First-principles data

breakdown of CHCCH already adsorbed on iridium (100) into CHC* and CH* / harmonic transition-state theory on optB88-vdW//rev-vdW-DF2 (remark: the same calculation in rev-vdW-DF2 missed its lab check on barriers) / log₁₀ of the forward rate constant k_f (s⁻¹) at 200 °C 2.3 / log₁₀ of the forward rate constant k_f (s⁻¹) at 300 °C 4.2 / log₁₀ of the forward rate constant k_f (s⁻¹) at 400 °C 5.5 / log10 k_b (s⁻¹ per site, unit coverages) at 300 °C -2.8
HCOOH(a) → HCOO(a) + H(a) on Ru(10-15) precovered with 1.2 2,3-dimethylbutadiene/nm², 1.69 nm² cell, dmbd: 2,3-dimethylbutadiene / harmonic transition-state theory on rev-vdW-DF2 (remark: this method missed its lab check on clean surfaces' barriers; an adsorbed state may be short-lived) / log₁₀ of the forward rate constant k_f (s⁻¹) at 200 °C 10.6 / log₁₀ of the forward rate constant k_f (s⁻¹) at 300 °C 11.2 / log₁₀ of the forward rate constant k_f (s⁻¹) at 400 °C 11.7
Rh(acac)3* -> Rh(CH3C(O)CHC(CH2)O)(acac)2* + H* on Rh(111), Zn precoverage 15.9 per nm², 1.57 nm² cell, acac: acetylacetonate / harmonic transition-state theory on r2SCAN+rVV10//rev-vdW-DF2 (remark: the same calculation in rev-vdW-DF2 missed its lab check on clean surfaces' barriers; the slab's lower magnetic state isn't used; may be too fast, as any rise to the separated fragments isn't counted) / log₁₀ of the forward rate constant k_f (s⁻¹) at 200 °C -2.4 / log₁₀ of the forward rate constant k_f (s⁻¹) at 300 °C 0.1 / log₁₀ of the forward rate constant k_f (s⁻¹) at 400 °C 1.9 / base-10 logarithm of the reactive sticking coefficient at 300 °C -13.2
the reaction Mo(CH2CHCH2)Cp(CO)2* + O* → Mo(cyclo[CCHCHCHCH])(CH2CHCH2)(CO)2* + OH* on Mo(321) precovered with 10.8 O per nm², 1.67 nm² cell / harmonic transition-state theory on optB88-vdW//rev-vdW-DF2 (remark: the same calculation in rev-vdW-DF2 missed its lab check on clean surfaces' barriers; an adsorbed state may be short-lived; it may split as it lands; may be too fast, as any rise to the separated fragments isn't counted) / lg(k_f/s⁻¹) at 200 °C, site-normalised, unit coverages -7.4 / lg(k_f/s⁻¹) at 300 °C, site-normalised, unit coverages -4.0 / lg(k_f/s⁻¹) at 400 °C, site-normalised, unit coverages -1.5
the reaction CH3OH* → CH3O* + H* on Al-terminated NiAl(100) / harmonic transition-state theory on r2SCAN+rVV10//rev-vdW-DF2 (remark: the same calculation in rev-vdW-DF2 missed its lab check on barriers) / log₁₀ of the forward rate constant k_f (s⁻¹) at 200 °C 11.1 / log₁₀ of the forward rate constant k_f (s⁻¹) at 300 °C 11.4 / log₁₀ of the forward rate constant k_f (s⁻¹) at 400 °C 11.6 / log10 k_b (s⁻¹ per site, unit coverages) at 300 °C -2.8 / base-10 logarithm of the reactive sticking coefficient at 300 °C 0.0
the reaction SiH3Cl* → SiH2Cl* + H* on Si-terminated CoSi2(111) precovered with 3.4 acac per nm², 1.49 nm² cell, acac: acetylacetonate / harmonic transition-state theory on rev-vdW-DF2 (remark: this method missed its lab check on clean surfaces' barriers; the layer has a lower arrangement that the search missed; a lower path, on which other bonds change too, may exist; a lower path may have been missed; DFT didn't follow the whole path) / log₁₀ of the forward rate constant k_f (s⁻¹) at 200 °C -1.1 / log₁₀ of the forward rate constant k_f (s⁻¹) at 300 °C 1.0 / log₁₀ of the forward rate constant k_f (s⁻¹) at 400 °C 2.5 / log10 of the reactive sticking coefficient at 300 °C, neglecting site blocking by the layer -12.2
reaction AlH(CH3)2* → Al(CH3)2* + H* on Al-terminated RuAl(100) precovered with 1.9 dmbd per nm², 1.61 nm² cell, dmbd: 2,3-dimethylbutadiene / harmonic transition-state theory on rev-vdW-DF2 (remark: this method missed its lab check on clean surfaces' barriers) / log₁₀ of the forward rate constant k_f (s⁻¹) at 200 °C 0.5 / log₁₀ of the forward rate constant k_f (s⁻¹) at 300 °C 2.8 / log₁₀ of the forward rate constant k_f (s⁻¹) at 400 °C 4.4 / log10 of the reactive sticking coefficient at 300 °C, neglecting site blocking by the layer -1.2
the reaction Zr(CH3CH(CH2)CH3)Br3* → ZrBr3* + CH3CH(CH2)CH3* on Al-terminated D023-ZrAl3(110) / harmonic transition-state theory on r2SCAN+rVV10//rev-vdW-DF2 (remark: the same calculation in rev-vdW-DF2 missed its lab check on barriers) / log₁₀ of the forward rate constant k_f (s⁻¹) at 200 °C 8.0 / log₁₀ of the forward rate constant k_f (s⁻¹) at 300 °C 9.0 / log₁₀ of the forward rate constant k_f (s⁻¹) at 400 °C 9.7 / log10 k_b (s⁻¹ per site, unit coverages) at 300 °C 11.5